Crystal	Case	Theory	Remark	Result
SiO2 with an amorphous structure	one CO2 molecule, at the bottleneck of one simulation cell, within a ring of 9 Si and 9 O, centered 2.4 Å from the nearest atom of the unperturbed glass, shortest contact C···O 2.53 Å	r2SCAN+rVV10	not checked against measurements; a learned potential made the glass	gas permeation barrier, taken as the maximum insertion energy along the easiest path through the glass with respect to the free gas -0.11 eV; ETS − E_min for diffusion (TS: highest point of the easiest path through the glass, min: lowest-energy site) 0.35 eV; zero-point energy correction to the permeation barrier 0.03 eV
porous methylated silica glass (SiCOH) containing two CH3 groups per three Si (modeled by Si27C18O45H54)	one CO molecule, one amorphous cell, at the diffusion path's bottleneck, nearest atom 3.24 Å from its center in the gas-free matrix, minimum penetrant–matrix distance C–H 2.95 Å	PBE0-D3(BJ) on r2SCAN+rVV10 geometries	not checked against measurements; the glass is a bond-switching model; what the saddle joins is unconfirmed; a lower path may be missing; the top is approximate, as no saddle converged	gas permeation barrier, taken as the maximum insertion energy along the easiest path through the glass with respect to the free gas -0.19 eV; ETS − E_min for diffusion (TS: highest point of the easiest path through the glass, min: lowest-energy site) 0.06 eV